Formula & System & Theory & Remark & Result \\
\hline
the aqueous cleavage of the Si-Br bond of Si(SiH3)3-Br (a cluster model of silicon after a halogen's etch) by F⁻ & 2 further explicit waters, etchant at 1 mol/L, associative path & LC-ωPBE-D3(BJ)/SMD//B3LYP-D4 & this method missed its lab check; the change with temperature is unreliable; rough, as its top isn't a saddle & per-bond log10 TST rate (rate in s⁻¹) for 1 M etchant at T = 80 °C 6.9 \\
the aqueous cleavage of the Si-N bond of Si(OH)3-NH2 (a cluster model of silicon nitride) by H3PO4 & no further explicit waters, etchant at 1 mol/L, associative path & ωB97M-V/C-PCM//B3LYP-D4 & this method missed its lab check; the change with temperature is unreliable; ωB97M-V's Si-N barriers are far below those from measured etch rates & per-bond log10 TST rate (rate in s⁻¹) for 1 M etchant at T = 80 °C 10.9; per-bond log10 TST rate (rate in s⁻¹) for 1 M etchant at T = 160 °C 10.5 \\
Si(NH2)F2-NHSiH3 + HO2⁻ (O-O intact) in aqueous solution, Si-N bond cleavage (silicon nitride cluster model) & associative pathway, 3 additional explicit waters, etchant concentration 1 mol/L & LC-ωPBE-D3(BJ)/SMD//B3LYP-D4 & this method missed its lab check; the change with temperature is unreliable; ωB97M-V's Si-N barriers are far below those from measured etch rates & per-bond log10 TST rate (rate in s⁻¹) for 1 M etchant at T = 80 °C 6.3 \\
HF-induced splitting of Ga(OH)F(H2O)-OGa(OH)2(H2O) (Ga2O3 model cluster) at its Ga–O bond with H3O⁺ as co-reactant under aqueous conditions & 3 more waters included explicitly, 1 mol dm⁻³ etchant with its components already associated, metal first takes up the new ligand & r²SCAN-D4/SMD//B3LYP-D4 & this method missed its lab check; the change with temperature is unreliable; the metal has fewer neighbors than in many solids, so may react far more easily than its film; the metal may hold too few waters; ωB97M-V's barriers on metals are below measured ones; forms with a further bridge, which can be much lower, were left out & lg(k/s⁻¹) per bond from Eyring theory at 80 °C and c(preassociated etchant) = 1 mol/L 8.2 \\
aqueous oxidation of the Ge-Ge bond of GeH3-GeH3 (a cluster model of germanium) by H2O2 & oxidation by a one-step mechanism, 1 mol dm⁻³ etchant, 3 explicit water molecules added & LC-ωPBE-D3(BJ)/SMD//B3LYP-D4 & this method missed its lab check; ωB97M-V's barriers for Ge and SiGe are far above those from measured etch rates & per-bond log10 TST rate (rate in s⁻¹) for 1 M etchant at T = 25 °C -21.5 \\
hydrolysis of the Ge–Si bond in the SiGe cluster model Ge(SiH3)(OH)2-SiH3 by H2O in aqueous solution & 1 further explicit water, in pure water, direct path with no adduct & LC-ωPBE-D3(BJ)/SMD//B3LYP-D4 & this method missed its lab check; the change with temperature is unreliable; ωB97M-V's barriers for Ge and SiGe are far above those from measured etch rates & lg(k/s⁻¹) per bond from Eyring theory in pure H2O at 80 °C -14.6; lg(k/s⁻¹) per bond from Eyring theory in pure H2O at 160 °C -10.7 \\
the aqueous cleavage of the Si-Si bond of Si(OH)3-SiH2F (a cluster model of silicon) by water & 3 further explicit waters, in pure water, associative path & ωB97M-V/C-PCM//B3LYP-D4 & this method missed its lab check; the change with temperature is unreliable & lg(k/s⁻¹) per bond from Eyring theory in pure H2O at 80 °C -4.1; lg(k/s⁻¹) per bond from Eyring theory in pure H2O at 160 °C -2.7 \\
aqueous-phase oxidation of Al(OH)2(H2O)-PH2 (a model cluster for AlP) with Br2 at the Al-P bond & multistep oxidation in 1 M etchant with 3 extra explicit solvent waters & LC-ωPBE-D3(BJ)/SMD//B3LYP-D4 & this method missed its lab check; the change with temperature is unreliable; rough, as its top isn't a saddle; the metal has fewer neighbors than in many solids, so may react far more easily than its film; the metal may hold too few waters; ωB97M-V's barriers on metals are below measured ones & per-bond log10 TST rate (rate in s⁻¹) for 1 M etchant at T = 80 °C 10.9 \\
the aqueous oxidation of the Ge-Si bond of GeH2(SiH3)-SiH3 (a cluster model of SiGe) by Br2 & 3 further explicit waters, etchant at 1 mol/L, one-step oxidation & ωB97M-V/C-PCM//B3LYP-D4 & this method missed its lab check; the change with temperature is unreliable; ωB97M-V's barriers for Ge and SiGe are far above those from measured etch rates & per-bond log10 TST rate (rate in s⁻¹) for 1 M etchant at T = 80 °C -5.1 \\
oxidative attack of CH3C(O)OOH on the Si–H bond of the SiGeSn model cluster Si(SiH3)(SnH3)(OH)-H in aqueous solution & multistep oxidation in 1 M etchant with 3 extra explicit solvent waters & PBE0-D3(BJ)/SMD//B3LYP-D4 & this method missed its lab check; the change with temperature is unreliable & per-bond log10 TST rate (rate in s⁻¹) for 1 M etchant at T = 80 °C -0.7 \\
Si(OH)3-NHSi(OH)3 + NH4⁺/HF2⁻ reaction in water (Si–N cleavage, silicon nitride cluster model) & extra explicit H2O: 3, etchant: 1 mol/L, preassociated, mechanism: associative & LC-ωPBE-D3(BJ)/SMD//B3LYP-D4 & this method missed its lab check; the change with temperature is unreliable; ωB97M-V's Si-N barriers are far below those from measured etch rates & lg(k/s⁻¹) per bond from Eyring theory at 80 °C and c(preassociated etchant) = 1 mol/L 3.5 \\
the aqueous cleavage of the Zr-O bond of Zr(OH)3-OZr(OH)3 (a cluster model of ZrO2) by HF2⁻ with NH4⁺ & 3 further explicit waters, etchant at 1 mol/L, its parts already together, a path on which the metal first binds the new group & r²SCAN-D4/SMD//B3LYP-D4 & this method missed its lab check; the metal has fewer neighbors than in many solids, so may react far more easily than its film; the metal may hold too few waters; ωB97M-V's barriers on metals are below measured ones; forms with a further bridge, which can be much lower, were left out & lg(k/s⁻¹) per bond from Eyring theory at 25 °C and c(preassociated etchant) = 1 mol/L 5.2 \\
the aqueous cleavage of the Si-O bond of Si(OSiH3)F2-OSiH3 (a cluster model of SiO2) by HF2⁻ & no further explicit waters, etchant at 1 mol/L, associative path & LC-ωPBE-D3(BJ)/SMD//B3LYP-D4 & this method missed its lab check; the change with temperature is unreliable; with so few waters the barrier may be far off & per-bond log10 TST rate (rate in s⁻¹) for 1 M etchant at T = 80 °C 2.0 \\
acid hydrolysis of the Si–H bond in SiH3-H by aqueous H3O⁺ & extra explicit H2O: 3, etchant: 1 mol/L, pathway: direct, no adduct & r²SCAN-D4/SMD//B3LYP-D4 & this method missed its lab check; the change with temperature is unreliable; probably too high, as the hydronium must stay beside the bond & per-bond log10 TST rate (rate in s⁻¹) for 1 M etchant at T = 80 °C -5.8; per-bond log10 TST rate (rate in s⁻¹) for 1 M etchant at T = 160 °C -3.8 \\
aqueous-phase peracetic acid oxidation of the Si-Ge bond in a Si(OH)2F-GeH3 cluster representing SiGe & multistep oxidation in 1 M etchant with 3 extra explicit solvent waters & LC-ωPBE-D3(BJ)/SMD//B3LYP-D4 & this method missed its lab check; the change with temperature is unreliable; ωB97M-V's barriers for Ge and SiGe are far above those from measured etch rates & per-bond log10 TST rate (rate in s⁻¹) for 1 M etchant at T = 80 °C -1.6 \\
H3PO4-mediated Si–N bond breaking with H3O⁺ participation in the SiF3-N(SiH3)2 cluster model of SiN_x in aqueous media & extra explicit H2O: 3, etchant: 1 mol/L, preassociated, mechanism: associative & r²SCAN-D4/SMD//B3LYP-D4 & this method missed its lab check; the change with temperature is unreliable; ωB97M-V's Si-N barriers are far below those from measured etch rates & lg(k/s⁻¹) per bond from Eyring theory at 80 °C and c(preassociated etchant) = 1 mol/L 4.7; lg(k/s⁻¹) per bond from Eyring theory at 160 °C and c(preassociated etchant) = 1 mol/L 4.2 \\
the aqueous oxidation of the Si-H bond of Si(SiH3)2(OH)-H (a cluster model of silicon) by H2O2 with HCl & 3 further explicit waters, etchant at 1 mol/L, its parts already together, multistep oxidation & ωB97M-V/C-PCM//B3LYP-D4 & this method missed its lab check; the change with temperature is unreliable & lg(k/s⁻¹) per bond from Eyring theory at 80 °C and c(preassociated etchant) = 1 mol/L -3.0 \\
the aqueous cleavage of the Sc-N bond of ScCl2(H2O)-NHSc(OH)2(H2O) (a cluster model of ScN) by HF with H3O⁺ & 3 further explicit waters, etchant at 1 mol/L, its parts already together, a path on which the metal first binds the new group & LC-ωPBE-D3(BJ)/SMD//B3LYP-D4 & this method missed its lab check; the change with temperature is unreliable; a structure keeps a stray imaginary mode; rough, as its top isn't a saddle; the metal has fewer neighbors than in many solids, so may react far more easily than its film; the metal may hold too few waters; ωB97M-V's barriers on metals are below measured ones; forms with a further bridge, which can be much lower, were left out & lg(k/s⁻¹) per bond from Eyring theory at 80 °C and c(preassociated etchant) = 1 mol/L 2.2 \\
aqueous HF + H3PO4 etch step that breaks the Si-O bond of the SiO2 model cluster Si(OH)F2-OSiH3 & extra explicit H2O: 3, etchant: 1 mol/L, preassociated, mechanism: associative & r²SCAN-D4/SMD//B3LYP-D4 & this method missed its lab check; the change with temperature is unreliable & lg(k/s⁻¹) per bond from Eyring theory at 80 °C and c(preassociated etchant) = 1 mol/L 6.5; lg(k/s⁻¹) per bond from Eyring theory at 160 °C and c(preassociated etchant) = 1 mol/L 5.9 \\
oxidative attack of the ClO⁻ ion in water on the Si–Si bond of Si(OH)F-Si at a (100)-type edge of the hydrogen-terminated Si10 cage model of silicon & multistep oxidation in 1 M etchant with 3 extra explicit solvent waters & LC-ωPBE-D3(BJ)/SMD//B3LYP-D4 & this method missed its lab check; the change with temperature is unreliable; rough, as its top isn't a saddle; only the oxidant's O transfer was searched, and its Cl transfer may be much faster & per-bond log10 TST rate (rate in s⁻¹) for 1 M etchant at T = 80 °C 5.4 \\
the aqueous oxidation of the Si-Ge bond of Si(OH)3-Ge(SiH3)3 (a cluster model of SiGe) by HO2⁻ & 3 further explicit waters, etchant at 1 mol/L, multistep oxidation & r²SCAN-D4/SMD//B3LYP-D4 & this method missed its lab check; the change with temperature is unreliable; another path, with a much lower barrier, may be taken instead; ωB97M-V's barriers for Ge and SiGe are far above those from measured etch rates & per-bond log10 TST rate (rate in s⁻¹) for 1 M etchant at T = 80 °C 8.3 \\
aqueous cleavage of the Zn-O bond of Zn(OH)(H2O)2-OZn(OH)(H2O)2 (a cluster model of an oxide of In, Ga, Zn or Sn, such as IGZO or ITO) by HF2⁻ with NH4⁺ & 3 more waters included explicitly, 1 mol dm⁻³ etchant with its components already associated, metal first takes up the new ligand & LC-ωPBE-D3(BJ)/SMD//B3LYP-D4 & this method missed its lab check; the change with temperature is unreliable; the metal has fewer neighbors than in many solids, so may react far more easily than its film; the metal may hold too few waters; ωB97M-V's barriers on metals are below measured ones; forms with a further bridge, which can be much lower, were left out & lg(k/s⁻¹) per bond from Eyring theory at 80 °C and c(preassociated etchant) = 1 mol/L 2.6 \\
breaking by water, helped by NH3, of the Si-Si bond of an edge Si(OH)F-Si on a ten-atom silicon cage capped with H (a (100)-face cluster model of silicon), in aqueous solution & associative pathway, 3 additional explicit waters, etchant concentration 1 mol/L & ωB97M-V/C-PCM//B3LYP-D4 & this method missed its lab check; the change with temperature is unreliable & per-bond log10 TST rate (rate in s⁻¹) for 1 M etchant at T = 80 °C 3.7 \\
the aqueous cleavage of the Si-Si bond of Si(OH)-Si across the dimer of a nine-atom cage cut from Si(100) and capped with H (a cluster model of silicon) by F⁻ & 3 further explicit waters, etchant at 1 mol/L, associative path & PBE0-D3(BJ)/SMD//B3LYP-D4 & this method missed its lab check; the change with temperature is unreliable & per-bond log10 TST rate (rate in s⁻¹) for 1 M etchant at T = 80 °C 4.3 \\
aqueous acid hydrolysis of the Si-H bond of Si(SiH3)2F-H, a cluster model of silicon, with H3O⁺ & associative pathway, 3 additional explicit waters, etchant concentration 1 mol/L & PBE0-D3(BJ)/SMD//B3LYP-D4 & this method missed its lab check; the change with temperature is unreliable; probably too high, as the hydronium must stay beside the bond & per-bond log10 TST rate (rate in s⁻¹) for 1 M etchant at T = 80 °C -3.3; per-bond log10 TST rate (rate in s⁻¹) for 1 M etchant at T = 160 °C -2.0 \\
aqueous NH3-assisted H2O2 oxidation of the Si-H bond of Si(GeH3)3-H, a cluster model for SiGe & 3 extra explicit H2O, preassociated etchant at 1 mol/L, multistep oxidation & r²SCAN-D4/SMD//B3LYP-D4 & this method missed its lab check; the change with temperature is unreliable & lg(k/s⁻¹) per bond from Eyring theory at 80 °C and c(preassociated etchant) = 1 mol/L 1.3 \\
aqueous ring-opening hydrolysis of Si(NH2)2NH(SiH2NH) (a cluster representing silicon nitride) via H3PO4-assisted Si–N cleavage at Si(NH2)2-NH & associative pathway, 3 additional explicit waters, etchant concentration 1 mol/L & LC-ωPBE-D3(BJ)/SMD//B3LYP-D4 & this method missed its lab check; the change with temperature is unreliable; ωB97M-V's Si-N barriers are far below those from measured etch rates & per-bond log10 TST rate (rate in s⁻¹) for 1 M etchant at T = 80 °C 10.9; per-bond log10 TST rate (rate in s⁻¹) for 1 M etchant at T = 160 °C 9.3 \\
HF-mediated Si–N bond cleavage in the Si(OH)3-NHSiH3 cluster model of SiN_x in water & associative pathway, 2 additional explicit waters, etchant concentration 1 mol/L & DLPNO-CCSD(T)/CBS//B3LYP-D4 plus ωB97M-V/SMD solvation & this method missed its lab check; the change with temperature is unreliable; ωB97M-V's Si-N barriers are far below those from measured etch rates & per-bond log10 TST rate (rate in s⁻¹) for 1 M etchant at T = 80 °C 1.6 \\
the aqueous cleavage of the In-O bond of In(OH)2(H2O)-OZn(OH)(H2O)2 (a cluster model of an oxide of In, Ga, Zn or Sn, such as IGZO or ITO) by H2O2 (keeping its O-O bond) & 3 further explicit waters, etchant at 1 mol/L, a path on which the metal first binds the new group & LC-ωPBE-D3(BJ)/SMD//B3LYP-D4 & this method missed its lab check; the change with temperature is unreliable; the metal has fewer neighbors than in many solids, so may react far more easily than its film; the metal may hold too few waters; ωB97M-V's barriers on metals are below measured ones; forms with a further bridge, which can be much lower, were left out & per-bond log10 TST rate (rate in s⁻¹) for 1 M etchant at T = 80 °C 6.8 \\
OH⁻-induced rupture of the Ge–Ge bond in the model germanium cluster GeH2(OH)-GeH3 in water with N(CH3)4⁺ present & extra explicit H2O: 3, etchant: 1 mol/L, preassociated, mechanism: associative & r²SCAN-D4/SMD//B3LYP-D4 & this method missed its lab check; the change with temperature is unreliable; ωB97M-V's barriers for Ge and SiGe are far above those from measured etch rates & lg(k/s⁻¹) per bond from Eyring theory at 80 °C and c(preassociated etchant) = 1 mol/L 1.9 \\
the aqueous oxidation of the In-As bond of In(OH)2(H2O)-AsH2 (a cluster model of InAs) by H2O2 & 1 further explicit water, etchant at 1 mol/L, multistep oxidation & PBE0-D3(BJ)/SMD//B3LYP-D4 & this method missed its lab check; the change with temperature is unreliable; the metal has fewer neighbors than in many solids, so may react far more easily than its film; the metal may hold too few waters; ωB97M-V's barriers on metals are below measured ones & per-bond log10 TST rate (rate in s⁻¹) for 1 M etchant at T = 80 °C -2.6 \\
HF2⁻ attack on cluster-modeled low-k organosilicate (Si(OH)3-CH3) in water with Si-C bond rupture & no further explicit solvent waters, etchant at 1 M, associative pathway & ωB97M-V/C-PCM//B3LYP-D4 & this method missed its lab check; the change with temperature is unreliable; B3LYP-D4 and ωB97M-V disagree, so the saddle may be misplaced; with so few waters the barrier may be far off & per-bond log10 TST rate (rate in s⁻¹) for 1 M etchant at T = 80 °C -9.2 \\